With HSE06 hybrid DFT, we obtain for a F atom occupying an O lattice site complexed with a Mg atom occupying a Si lattice site in alpha-quartz SiO2 (charge 0, spin 1/2, about C1 symmetry, nucleus: O with 2 Si at 1.60 to 1.63 Å, 2.54 Å from the atom with the most spin) (remark: HSE06, which gave the structure, may spread the hole too far) a ¹⁷O principal hyperfine coupling constant (smallest in magnitude) of 6.98 MHz, a ¹⁷O A-tensor eigenvalue of intermediate magnitude of 7.14 MHz, a ¹⁷O principal hyperfine coupling constant (largest in magnitude) of -20.1 MHz and a core-polarization contribution to the ¹⁷O isotropic hyperfine coupling constant of 7.31 MHz.
Calculations on an As atom occupying a Hf lattice site in m-HfO2 (charge 0, spin 1/2, about C1 symmetry, nucleus: O with 1 As at 1.80 Å and 2 Hf at 2.16 to 2.21 Å, 1.8 Å from the atom with the most spin) with HSE06 hybrid DFT (remark: this charge is never the stable one) yield a ¹⁷O principal hyperfine coupling constant (smallest in magnitude) of -26.6 MHz, a ¹⁷O A-tensor eigenvalue of intermediate magnitude of -27.2 MHz, a ¹⁷O principal hyperfine coupling constant (largest in magnitude) of -77.9 MHz and a core-polarization contribution to the ¹⁷O isotropic hyperfine coupling constant of 13.3 MHz.
With HSE06 hybrid DFT, we obtain for a Hf atom occupying an Al lattice site in alpha-Al2O3 (charge 0, spin 1/2, about C3 symmetry, nucleus: O with 3 Al at 1.83 to 1.96 Å and 1 Hf at 2.03 Å, 2.03 Å from the atom with the most spin, mean of 3 alike) a ¹⁷O principal hyperfine coupling constant (smallest in magnitude) of 4.81 MHz, a ¹⁷O A-tensor eigenvalue of intermediate magnitude of 4.92 MHz, a ¹⁷O principal hyperfine coupling constant (largest in magnitude) of -5.08 MHz and a core-polarization contribution to the ¹⁷O isotropic hyperfine coupling constant of 1.43 MHz.
With HSE06 hybrid DFT, we obtain for a P atom occupying an O lattice site in monoclinic Ga2O3 (charge +2, spin 1/2, on the O site with 3 Ga at a mean 1.91 Å, about C1 symmetry, nucleus: O with 3 Ga at 1.82 to 1.92 Å, 3.07 Å from the atom with the most spin) (remark: this charge is never the stable one) a ¹⁷O principal hyperfine coupling constant (smallest in magnitude) of -7.90 MHz, a ¹⁷O A-tensor eigenvalue of intermediate magnitude of -8.05 MHz, a ¹⁷O principal hyperfine coupling constant (largest in magnitude) of -23.3 MHz and a core-polarization contribution to the ¹⁷O isotropic hyperfine coupling constant of 3.93 MHz.
With HSE06 hybrid DFT, we obtain for N on O's site next to a vacancy of O in rutile GeO2 in P42/mnm (charge +2, spin 1/2, about C2v symmetry, nucleus: O with 3 Ge at 1.88 to 1.92 Å, 2.58 Å from the atom with the most spin, mean of 4 alike) a ¹⁷O principal hyperfine coupling constant (smallest in magnitude) of -1.98 MHz, a ¹⁷O A-tensor eigenvalue of intermediate magnitude of -2.85 MHz, a ¹⁷O principal hyperfine coupling constant (largest in magnitude) of -17.0 MHz and a core-polarization contribution to the ¹⁷O isotropic hyperfine coupling constant of 3.28 MHz.
Calculations on a vacancy of Zn next to interstitial H in wurtzite ZnO in P63mc (charge +1, spin 1, about Cs symmetry, nucleus: O with 4 Zn at 1.95 to 1.98 Å, 3.04 Å from the atom with the most spin, mean of 2 alike) with HSE06 hybrid DFT yield a ¹⁷O principal hyperfine coupling constant (smallest in magnitude) of 1.10 MHz, a ¹⁷O A-tensor eigenvalue of intermediate magnitude of 1.15 MHz, a ¹⁷O principal hyperfine coupling constant (largest in magnitude) of -7.88 MHz and a core-polarization contribution to the ¹⁷O isotropic hyperfine coupling constant of 2.51 MHz.